Computed values

an O vacancy near the interface of SiO2 on 4H-SiC(1-100), 4.6 Å into the amorphous SiO2 from interface 2, at a site bonded to 2 Si | HSE06 (remark: one site in one model; this method missed its lab check) | isotropic Si-29 hyperfine coupling of the atom with the most spin (charge state -1): -1226.4 MHz